compound	system	theory	remark	result
regular C-C bond near the SiO2/4H-SiC interface (polar faces, model 4)	1.1 Å into the 4H-SiC from interface 1, the Si face, (0001), of 4H-SiC against SiO2, total charge 0, reaction: C-C + H2O → C-OH + H-C	HSE	one path at one site in one model; not checked against measurements	forward activation energy 3.50 eV; reverse activation energy 1.92 eV; total-energy change from initial to final state 1.57 eV
Si dangling bond (three O back bonds) near the SiO2/Si(001) interface (model 2)	2.6 Å into the amorphous SiO2 from interface 1, total charge 0, reaction: Si-H + HCl → Si-Cl + H2	r²SCAN	one path at one site in one model; not checked against measurements	forward activation energy 1.95 eV; reverse activation energy 2.36 eV; total-energy change from initial to final state -0.42 eV
Ge dangling bond back-bonded to three Si atoms near the SiO2/relaxed Si0.75Ge0.25(001) interface	0.5 Å into the Si0.75Ge0.25 from interface 2, total charge 0, reaction: Ge• + H2 → Ge-H + H	RPBE	one path at one site in one model; a doubtful saddle; no saddle lies above both ends; the same calculation in HSE06 missed its lab check	forward activation energy 1.62 eV
non-defect Si-O bond near the interface of a-InGaZnO4 covered by a-SiO2	0.1 Å into the amorphous InGaZnO4 from interface 2, total charge 0, reaction: Si-O + H2O → Si-OH + H-O	r2SCAN+rVV10	one path at one site in one model; not checked against measurements	forward activation energy 1.56 eV
near-interface Si dangling bond with three N back-bonds at Si3N4 on both polar faces of GaN	5.1 Å into the amorphous Si3N4 from interface 2, the N face, (000-1), of GaN against Si3N4, total charge 0, reaction: Si-H + H′2 → Si-H′ + HH′	HSE	one path at one site in one model; a route with other bond changes is lower; not checked against measurements	forward activation energy 2.69 eV; reverse activation energy 2.69 eV